C16H10N4O8Zn2 (P21/c) was studied in HSE06, where its computed minimum direct energy gap equals 3.19 eV and its computed SOC-corrected band gap equals 3.19 eV.
Cs₂La₂CeO₆ (C2/m) was studied in HSE06, where its computed minimum direct energy gap equals 4.33 eV, its computed SOC-corrected band gap equals 4.17 eV and its computed minimum direct band gap with spin-orbit coupling equals 4.17 eV.
SrAl₂As₂ (P6₃/mmc) was studied in HSE06, where its computed minimum direct energy gap equals 1.36 eV and its computed SOC-corrected band gap equals 0.67 eV.
AgNiSe₃ (C2/m) was studied in HSE06, where its computed minimum direct energy gap equals 0.20 eV.